[OFR2] Ni3Au2AgBi2 [Amm2] (remark: doubtful: it includes the strain energy of another functional's geometry): ΔEf = 0.2 eV per atom
[rev-vdW-DF2] SnAu2Cl8 [P-1]: ΔEf = -0.6 eV per atom
[MACE-MPA-0+D3(BJ) (machine-learned potential)] Cs4CrTe4 [I-42m]: ΔEf = -0.7 eV per atom
[LAK] SnIn2GeP4 [Fmm2] (remark: doubtful: it includes the strain energy of another functional's geometry): ΔEf = -0.1 eV per atom
[hybrid DFT (HSE06)] BaAl4O7 [C2/c]: ΔEf = -3.2 eV per atom
[MACE-MPA-0 (machine-learned potential)] BaMn2Si2 [I4/mmm] (remark: doubtful: it relaxed to a cell whose proportions differ from the given one's by over 8%): ΔEf = -0.3 eV per atom
[LAK] Cu3Ni [P63/mmc] (remark: doubtful: it includes the strain energy of another functional's geometry): ΔEf = 0.1 eV per atom
[N12] MnFe6 [C2/m] (remark: not the ground state; doubtful: it includes the strain energy of another functional's geometry): ΔEf = 0.1 eV per atom
[optB88-vdW] HfZrS2Se2 [C2/m]: ΔEf = -1.7 eV per atom
[DFT (PBEsol)] In4AlP3As2 [Imm2]: ΔEf = -0.3 eV per atom
[hybrid DFT (HSE06)] RhPtCuAl6 [P4mm] (remark: doubtful: it includes the strain energy of another functional's geometry): ΔEf = -0.6 eV per atom
[MACE-MPA-0 (machine-learned potential)] NaPbRhH6 [F-43m]: ΔEf = -0.2 eV per atom
[BLYP] Pt8Cu [I4/mmm]: ΔEf = -0.1 eV per atom
[AM05] Zr8CoNiGa2 [P422] (remark: doubtful: it includes the strain energy of another functional's geometry): ΔEf = -0.4 eV per atom
[BLYP] TiTaFeCo [F-43m] (remark: doubtful: it includes the strain energy of another functional's geometry): ΔEf = -0.3 eV per atom
[hybrid DFT (HSE06)] Zr2RuCo [R-3m] (remark: not the ground state): ΔEf = -0.7 eV per atom
[DFT (r2SCAN)] Ni2MnTaO6 [R3]: ΔEf = -2.0 eV per atom
[SevenNet-0 (machine-learned potential)] LaY2O4 [Cmcm]: ΔEf = -3.3 eV per atom
[SevenNet-l3i5 (machine-learned potential)] Ni7Si [Fm-3m]: ΔEf = -0.2 eV per atom
[r²SCAN+rVV10] iron(II,III) sulfide (Fe3S4) [R-3m] (remark: doubtful): ΔEf = -0.4 eV per atom
[SCAN+rVV10] Ti6CSb [R-3] (remark: doubtful: it includes the strain energy of another functional's geometry): ΔEf = -0.5 eV per atom
[RPA@r²SCAN] LaZrN2 [R-3m]: ΔEf = -1.6 eV per atom
[AM05] Fe2ZrGe2 [I4/mmm] (remark: doubtful: it includes the strain energy of another functional's geometry): ΔEf = -0.4 eV per atom
[PET-MAD-S 1.6 (machine-learned potential)] La4RhAg3 [Pmm2]: ΔEf = -0.4 eV per atom
[DFT (PBEsol)] MnP-type palladium monogermanide: ΔEf = -0.5 eV per atom
[DFT (PBEsol)] Cs2TlI3 [Immm]: ΔEf = -1.4 eV per atom
[r²SCAN-L] LaIrAl6 [P4/mmm]: ΔEf = -0.6 eV per atom
[PET-OMat-S+D3(BJ) (machine-learned potential)] Ga4Se3S [Cm], Cm order with 50% unlike pairs: ΔEf = -0.6 eV per atom
[DFT-LDA] Zn4Sn2S3Se3 [Cm] (remark: doubtful: it includes the strain energy of another functional's geometry): ΔEf = -0.5 eV per atom
[hybrid DFT (HSE06)] ScAgAlSn [Pmmm]: ΔEf = -0.4 eV per atom
[DFT (r2SCAN)] CaIn2GeO6 [R-3], R-3 order with 20% unlike pairs: ΔEf = -2.1 eV per atom
[RPA@r²SCAN] LiNbIrGa [F-43m] (remark: doubtful: it includes the strain energy of another functional's geometry): ΔEf = -0.6 eV per atom